DFT results

BaMg2Bi2O8 in R-3 | PET-OMat-S+D3(BJ) (machine-learned potential) | bulk elastic modulus: 53 GPa
La3ScS4 in Pm-3m | DFT-PBEsol | polycrystalline longitudinal sound velocity: 5.247 km s⁻¹ | polycrystalline shear wave velocity: 2.796 km s⁻¹ | θ_D from elastic constants: 326.7 K
Sc3As2S in P-3m1 | DFT (r2SCAN) | phonon-induced electrical resistivity parallel to the basal plane at 300 K: 19.25 μΩ cm | phonon-limited electrical resistivity ρ_c at 300 K: 19.25 μΩ cm | electron-phonon mass enhancement parameter λ: 0.253 | electron MFP at 300 K: 9.908 nm
MgGeAs2O8 in C2/m, using the MgGeP2O8 cell parameters | DFT-PBEsol (remark: without LO-TO splitting) | ω_max(Γ): 952 cm-1